At the HSE06-D3(BJ)//r2SCAN+rVV10 level, the etch step (*O)2SiF2 + HCl(g) + NH3(g) → (*O)SiClF2 + *OH + NH3(g) (HCl breaking the Si-O back bond, with NH3 as the proton's relay) on α-quartz SiO2(0001) with 9.7 geminal silanols per nm² (1.44 nm² cell) (remark: r2SCAN+rVV10 missed its lab check on barriers; a higher saddle may lie on the way; the saddle covers only a later part of the step; the saddle covers only part of the step) shows an E<sub>a</sub>,rev (from adsorbed products) of 0.21 eV.